an O vacancy with added N near the interface of monoclinic HfO2(001) on amorphous SiO2, 0.2 Å into the monoclinic HfO2 from interface 1 / HISS (remark: one site in one model; shallow levels aren't counted; includes a wider rearrangement of the stack) / stable charge with the Fermi level at the VBM of monoclinic HfO2 3 e / stable charge with the Fermi level at the CBM of monoclinic HfO2 -1 e
SiO2 on relaxed Si0.5Ge0.5(001), Ge atom (bonded to 2 Si at 2.37 to 2.43 Å and 1 Ge at 2.44 Å; 0.0 Å from the defect's centre; 1.4 Å into the Si0.5Ge0.5 from the interface) at a Ge dangling bond (backed by two Si and one Ge) (charge 0; spin moment 1 μB; 1.4 Å into the Si0.5Ge0.5 from the interface) in a stack / HSE06 (remark: one small model of the interface; the alloy is an ordered stand-in) / intrinsic-atomic-orbital (IAO) charge of Ge (ground state) -0.04 e
the reaction Mo(N(CH3)2)(NH2)* + H* → Mo(NH2)* + HN(CH3)2* on Mo/N-terminated β-Mo2N(001) / r2SCAN+rVV10//rev-vdW-DF2 (remark: the same calculation in rev-vdW-DF2 missed its lab check; the saddle is only one stage's, and another may be higher; DFT didn't follow the whole path) / activation barrier from the separately adsorbed reactants 1.63 eV
ZnO (P63mc) with F on 6.25% of the O sites (2.6×10²¹ cm⁻³), periodic array of neutral dopants, at the undoped r2SCAN lattice, no spin-orbit coupling / r2SCAN (remark: the same calculation in HSE06 missed its lab check) / calculated change in the band gap (undoped host with as many electrons in jellium) -0.057 eV / rise of the absorption edge (undoped host with as many electrons in jellium) 1.958 eV / optical effective mass (undoped host with as many electrons in jellium) 0.583 m_e / unscreened plasma energy (undoped host with as many electrons in jellium) 2.50 eV
gaseous CoH(OSiH3)Cp(CO) / ωB97X-D3(BJ) / dipole moment 5.05 D
reaction Al(CH3CH(CH2)CH3)3Cl* + TiCl3* → Al(CH3CH(CH2)CH3)2Cl* + Ti(CH3CH(CH2)CH3)Cl3* on Al-terminated γ-TiAl(110) / rev-vdW-DF2 (remark: this method puts whole depositions too far uphill) / reaction energy (each species adsorbed separately) -0.66 eV
gas-phase reaction Al(iPr-amd)(C2H5)2 → Al(CH3CH(CH3)NC(CH2)NCH(CH3)CH3)(C2H5) + C2H6, iPr-amd: N,N'-diisopropylacetamidinate / rev-vdW-DF2//PBE0-D3(BJ) (remark: the same calculation in ωB97M-V missed its lab check on main-group barriers) / activation enthalpy at 298 K (one step) 226.2 kJ/mol
H/Si(110) (H-capped everywhere but the reacting site), band of the bend of SiH bonded to three Si (6 modes per cell) at the reacting site before the step Cl* + H* → HCl(g) (at two bonded surface atoms (Si-Cl and Si-H)), A_cell = 1.3 nm² / r2SCAN+rVV10 / harmonic wavenumber (intensity-weighted mean) 627 cm-1 / harmonic wavenumber with D in place of H 462 cm-1
beta-Si₃N₄ [P6₃/m], As-for-Si substitution, direction-averaged, q = +1, n_def = 1e20 cm⁻³, carrier-phonon scattering not included / HSE06 (partly with r2SCAN force constants) + T-matrix and Boltzmann transport (remark: the same calculation in r2SCAN missed its lab check on dopants that give free carriers; this method makes the pure crystal's conductivity far too high) / lattice thermal conductivity at 300 K (with only the defect's mass change) 120 W/(m K)
gas-phase reaction Ga(NEtMe)3 → Ga(NHMe)(NEtMe)2 + C2H4 / r2SCAN-D4//PBE0-D3(BJ) (remark: not checked against measurements) / activation enthalpy at 298 K (one step) 254.0 kJ/mol
beta-Ga₂O₃, Te-for-O substitution, 3-fold Ga-coordinated O site, mean distance 1.91 Å, total magnetic moment 1 μB for q = +5 and 0 μB for q = +4 / HSE06 (remark: it has rearranged away from the named sites; one charge is never the lowest (negative U); the same atoms are lower as another defect; an unsure charge correction; such barriers missed their lab check, and real ones can be far lower) / Marcus capture barrier (electron capture at charge +5) 0.70 eV
Ruddlesden-Popper-type Sr₂TiO₄, fully relaxed, space group I4/mmm, axes of the ideal Ruddlesden-Popper cell with a ≤ b / PBEsol (remark: the same calculation in PBEsol on the r2SCAN+rVV10 structure missed its lab check) / optical permittivity along a 5.13 / optical permittivity along b 5.13 / optical permittivity along c 4.83
amorphous In-Ga-Zn-O (In:Ga:Zn = 3:1:2), Zn atom (bonded to 4 O at 1.91 to 2.08 Å), quenched structure 6, no defects / HSE06 on r2SCAN geometries (remark: such values missed their lab check; a learned potential made the glass) / quadrupole coupling C_Q of ⁶⁷Zn -21.8 MHz
gas-phase dissociative ionization e⁻ + InMe(OEt) → In(OEt) + CH3⁺ + 2 e⁻ / B2GP-PLYP-D3(BJ)//ωB97X-D3(BJ) (remark: not checked against measurements) / thermochemical threshold energy at 0 K 10.31 eV
Ir(111)-(2×2) with 0.25 ML of O in fcc sites, C atom (bonded to 2 O and C) of intact adsorbed acetic acid, adsorbed at an areal density of 0.98/nm² / r2SCAN+rVV10 (remark: at best metastable, as a reacted form is lower) / shortest bond length C-O 1.24 Å / longest bond length C-O 1.30 Å / bond length C-C 1.49 Å / height above the adsorbate-free surface's top heavy atom 2.0 Å
InGaZnO₄ quenched into the amorphous state at 270 K ps⁻¹, Ga atom (bonded to 4 O; 3.90 Å from the defect) at an O vacancy (charge +2; the missing O was bonded to 1 In, 1 Ga and 1 Zn; nearest metals In at 1.9 Å, Zn at 2.0 Å, Ga at 2.5 Å, Ga at 3.1 Å and Ga at 3.3 Å) / r2SCAN (remark: such values missed their lab check; a learned potential made the glass) / quadrupole coupling C_Q of ⁷¹Ga 14.8 MHz / field-gradient asymmetry η 0.23
hydroxylated (1̄11) surface of monoclinic ZrO₂, with 4.5 bridging OH groups per nm², reaction O-H* + Hf(NMe2)4 → O-Hf(NMe2)3* + HNMe2 (Hf(NMe2)4 = tetrakis(dimethylamido)hafnium) at a full inhibitor layer of (dimethylamino)trimethylsilane (bound by SiMe3(NMe2) + H* → SiC3H9* + C2H7N; 3.0 per nm²), slab cell with a surface area of 1.33 nm² / ωB97M-V//r2SCAN+rVV10 (remark: not checked against measurements; from a constrained structure, not a true saddle) / transition-state energy (relative to the separated reactants) 3.03 eV / activation barrier (from the adsorbed state) 3.81 eV / shift of the transition-state energy by the inhibitor (inhibited less uninhibited surface, each at its best site) 5.66 eV
hexagonal wurtzite ZnO, (0001) film, in-plane biaxial strain -2%, best (lowest) unconstrained path found for reversing P in 48 f.u. / HSE06 on r2SCAN+rVV10 geometries (remark: not checked against measurements) / switching barrier 67.6 meV per formula unit
the aqueous cleavage of the Si-H bond of Si(AsH2)(SiH3)(OH)-H (a cluster model of silicon with arsenic) by F⁻, 3 further explicit waters, etchant at 1 mol/L, associative path / LC-ωPBE-D3(BJ)/SMD//B3LYP-D4 (remark: this method missed its lab check) / Gibbs energy of the reactant complex relative to the separated reactants (25 °C) 22.9 kJ/mol / Gibbs energy of the first transition state relative to the separated reactants (Si-F forms, 25 °C) 50.7 kJ/mol / Gibbs energy of the first intermediate relative to the separated reactants (adduct, 25 °C) 32.6 kJ/mol / Gibbs energy of the second transition state relative to the separated reactants (Si-H breaks, 25 °C) 96.1 kJ/mol / Gibbs energy of the second intermediate relative to the separated reactants (with the bond broken and a new group on the center, 25 °C) 72.2 kJ/mol / Gibbs energy of the product complex relative to the separated reactants (25 °C) -32.8 kJ/mol
ruthenium at the Σ5 [001](210) symmetrical tilt grain boundary in fcc copper, solute coverage 1.17 atoms/nm² / r2SCAN (remark: this method missed its lab check) / segregation energy from its most stable site in bulk Cu (negative if bound) (most stable site) -0.08 eV
amorphous HfO₂ with 6.7 OH/nm², reaction O-H* + HfCp(NMe2)3 → O-Hf(C5H5)(NMe2)2* + HNMe2 (HfCp(NMe2)3 = (cyclopentadienyl)tris(dimethylamido)hafnium) at a full inhibitor layer of pyrrole (bound by pyrrole + OH* → C4H4N* + H2O; 3.3 per nm²), slab cell with a surface area of 1.19 nm² / r2SCAN+rVV10 (remark: not checked against measurements; a surface atom is drawn up, over an unknown barrier; one patch of a glass that a learned potential made; other bonds change too) / reaction energy (from the separated reactants to the adsorbed products) -0.16 eV / reaction energy (from the separated reactants to the separated products) -0.08 eV
splitting of a C6 chain into CCCC and C2 (all adsorbed) on the (321) face of molybdenum, chain-C6: a chain of bare carbon atoms / harmonic transition-state theory on r2SCAN+rVV10//rev-vdW-DF2 (remark: the same calculation in rev-vdW-DF2 missed its lab check on barriers; further bonds break past the saddle) / log10 of the forward rate constant in s⁻¹ (200 °C) 8.7 / log10 of the forward rate constant in s⁻¹ (300 °C) 9.5 / log10 of the forward rate constant in s⁻¹ (400 °C) 10.1 / log10 of the backward rate constant in s⁻¹ (300 °C, per site at unit coverages) 2.8
silicon–hydrogen bond hydrolysis by liquid water for silicon modeled as a SiH(SiH₃)₂-H cluster, in neat water with 3 additional explicit waters, associative route / PBE0-D3(BJ)/SMD//B3LYP-D4 (remark: this method missed its lab check; in ωB97M-V/SMD it lies below a neighboring minimum, so is no barrier from that side) / Gibbs energy of the first transition state relative to the separated reactants (Si-O forms and 2 H transfers, 25 °C) 114.0 kJ/mol
(0001) face of ruthenium with 25% of its hcp hollows filled by oxygen in a 2×2 superstructure, I atom (in ISi; bonded to Si) of reacted SiI4 (split into ISi (on O and Ru) and 3 × I (on Ru)), adsorbed at an areal density of 0.99/nm² / r2SCAN on r2SCAN+rVV10 geometries (remark: other products may be lower) / Bader charge of I (ground state) -0.51 e / Bader charge of I (with the core hole, counting its charge) 0.03 e / adsorbate's gain of Bader electrons with the core hole (which overstates the charge transfer) 0.89
4H-SiC, Ni-for-Si substitution, h configuration on the Si sublattice, M(q = +1) = 1 μ_B, M(q = 0) = 2 μ_B / DD-r2SCAN / mass-weighted displacement ΔQ between the charge states (+1/0) 0.73 amu^½ Å / largest displacement of an atom between the charge states (+1/0) 0.06 Å
single gas-phase pair of neutral Sc and Nb atoms, lowest state found, impact parameter b = 0, vs. E_cm / scalar-relativistic PBE0 (remark: not checked against measurements) / distance of closest approach (at 1000 eV) 0.572 Å / distance of closest approach (at 3000 eV) 0.3923 Å
amorphous SiO₂ with 4.1 OH/nm², reaction MoF6 → MoF5* + F* at a full inhibitor layer of bis(dimethylamino)dimethylsilane (bound by SiMe2(NMe2)2 + H* → SiC4H12N* + C2H7N; 2.1 per nm²), 10 Pa gas pressure, 1.45 nm² cell / transition-state theory on optB88-vdW//r2SCAN+rVV10 (remark: not checked against measurements; one patch of a glass that a learned potential made; the slab has a lower form; with estimated vibrations) / log10 of the rate constant of the reaction from the adsorbed state in s⁻¹ (400 °C) -3.0
bare W(110), reaction Hf(NMe2)4 → Hf(NMe2)3* + NMe2* (Hf(NMe2)4 = tetrakis(dimethylamido)hafnium) at a full inhibitor layer of ethanol (bound by EtOH → C2H5O* + ½ H2; 6.7 per nm²), 1.48 nm² cell / rev-vdW-DF2//r2SCAN+rVV10 (remark: not checked against measurements; a higher saddle may lie on the way; the inhibitors move aside, over an unknown barrier) / transition-state energy (relative to the separated reactants) 3.48 eV / activation barrier (from the adsorbed state) 4.08 eV / shift of the transition-state energy by the inhibitor (inhibited less uninhibited surface, each at its best site) 6.48 eV
amorphous In-Ga-Zn-O (In:Ga:Zn = 4:2:3), O atom (bonded to 1 In, 1 Ga and 1 Zn at 1.81 to 2.14 Å), quenched structure 4, no defects / LAK on r2SCAN geometries (remark: such values missed their lab check; a learned potential made the glass) / quadrupole coupling C_Q of ¹⁷O 4.22 MHz
bare Pnma-NiSi(010) (shortest cell edge along b), O atom (bonded to 2 Si of the surface) of reacted N2O (split into N2 (on Ni) and O (on Si)), adsorbed at an areal density of 0.89/nm² / RPBE ΔSCF on r2SCAN+rVV10 geometries (remark: its lab check passed, but had no case like this; the thin slab distorts; the surface is metastable, as it has a lower form; other products may be lower) / core-level O 1s binding energy (from the Fermi level, calibrated to one measured line) 530.42 eV
amorphous In-Ga-Zn-O (In:Ga:Zn = 1:3:2), H atom (neighbours In at 1.69 Å (which has 4 O), Ga at 2.15 Å (4 O), In at 2.20 Å (4 O); nearest O at 2.37 and 2.48 Å; H at 2.20 Å) at an O vacancy holding two H (charge 0; as two H on metals; the missing O was bonded to 2 In and 1 Ga; nearest metals In at 1.8 Å, Ga at 1.8 Å, In at 2.3 Å, Ga at 3.1 Å and Ga at 3.2 Å) / LAK on r2SCAN geometries (remark: such values missed their lab check, which had only other elements; a learned potential made the glass) / quadrupole coupling C_Q of ²H 0.079 MHz / field-gradient asymmetry η 0.13
amorphous WO₃ slab with a surface OH density of 4.1 per nm², modeling the native oxide on tungsten, reaction O-H* + Ru(tmm)(CO)3 → O-Ru(CO)3(tmm·H)* (Ru(tmm)(CO)3 = tricarbonyl(trimethylenemethane)ruthenium) at a full inhibitor layer of trimethoxy(propyl)silane (bound by Si(nPr)(OMe)3 + H* → SiC5H13O2* + CH4O; 2.0 per nm²), 10 Pa gas pressure, 1.46 nm² cell / transition-state theory on HSE06-D3(BJ)//r2SCAN+rVV10 (remark: not checked against measurements; a structure isn't fully relaxed; an upper limit; from a constrained structure, not a true saddle; one patch of a glass that a learned potential made; other bonds change too; the final products' energy is unknown; the true top may be higher; with estimated vibrations) / log10 of the net rate per site in s⁻¹, ignoring competing reactions (150 °C) -9.4 / log10 of the net rate per site in s⁻¹, ignoring competing reactions (250 °C) -7.8 / log10 of the net rate per site in s⁻¹, ignoring competing reactions (350 °C) -6.6